Crystal  System  Functional  Remark  Highest temperature of the ALD window (scanned from 50 to 400 °C) [°C]
thermal ALD cycle IrH(CO)4 / purge / H2O2 / purge for Ir on Ir(111)  doses: 10 Pa for 2 s then 100 Pa for 10 s, with 5 s purges  a mean-field microkinetic model on optB88-vdW//rev-vdW-DF2 (worse than guessing on published processes)  this model missed its lab check; the model has no sink for the precursor's carbon, so any that stays limits growth; no sign that the precursor is stable  50